Calculated properties

Al-doped rutile TiO2 with 2 Al replacing Ti and 1 O vacancy per 8 formula units, lowest-energy configuration found, (001) film under 0% biaxial strain, space group Cm, ideal rutile axes with a ≤ b by PBEsol (remark: the same calculation in PBEsol on the r2SCAN+rVV10 structure missed its lab check) => clamped-ion permittivity ε_∞,a 5.51, b-axis optical permittivity 5.51, ε^∞_cc 6.46